- V₅Mn₆Al [Immm, no. 71]: r2SCAN meta-GGA number of 3d electrons per vanadium atom in filled states 3.9, band center ε_3d − E_F of occupied V states -1.92 eV, number of 3d electrons per manganese atom in filled states 5.8, band center ε_3d − E_F of occupied Mn states -2.48 eV, number of 3p electrons per aluminum atom in filled states 2.8, band center ε_3p − E_F of occupied Al states -3.23 eV
- KMg₃In₂ [Immm, no. 71]: r2SCAN meta-GGA volume-normalized absorption cross section of a small nanosphere in water (400–700 nm) 14 μm²/μm³, volume-normalized absorption cross section of a small nanosphere in water (700–1350 nm) 6.1 μm²/μm³
- CaY₃Mn₄Si₄ [P4mm, no. 99]: r2SCAN meta-GGA magnetization M 0.00 μB/atom
- RbYPuBr6 [P-31c]: r²SCAN+rVV10 magnetic polarization J 0.20 T
- Mn₃Ti₅O₁₆ [Cm, no. 8]: r²SCAN+U shifted to the HSE06 gap refractive index in the long-wavelength limit 2.36, electronic dielectric constant 5.58, n at 589 nm 2.48, long-wavelength refractive-index anisotropy 0.141, optical birefringence at 589 nm 0.158, Abbe's number 16
- Na₂AgPdCl₆ [P1, no. 1]: HSE06 hybrid DFT theoretical lowest direct bandgap 1.10 eV
- La₃Y₂In [P1̄, no. 2]: r2SCAN meta-GGA stiffness coefficient c11 60.6 GPa, stiffness coefficient c12 26.4 GPa, stiffness coefficient c13 19.1 GPa, stiffness coefficient c22 64.8 GPa, stiffness coefficient c23 26.9 GPa, stiffness coefficient c33 58.3 GPa
- Ho2Al3Ge4 [Cmce]: r2SCAN meta-GGA number of 5d electrons per holmium atom in filled states 2.2, band center ε_5d − E_F of occupied Ho states -3.43 eV, number of 3p electrons per aluminum atom in filled states 1.9, band center ε_3p − E_F of occupied Al states -5.43 eV, number of 4s electrons per germanium atom in filled states 1.3, band center ε_4s − E_F of occupied Ge states -8.95 eV